Calculated properties

Within r2SCAN meta-GGA, interstitial oxygen (O_{i}) diffusion in NbSi2 in P6222, No. 180 (remark: not checked against measurements; reaching this path from the most stable site may cost more) is found to have an activation barrier for 3D migration neglecting zero-point vibrational energy of 0.87 eV and an activation barrier for 3D migration including zero-point vibrational energy of 0.85 eV.